Calculated properties

With rigid-ion Morse (force field), we obtain for tetragonal ZrSi₃O₈ (space group P4̄m2) (-1.5% biaxial strain in the (001) plane) a strain energy of 2.626 meV/atom and an average in-plane stress (tensile positive) of -1.391 GPa.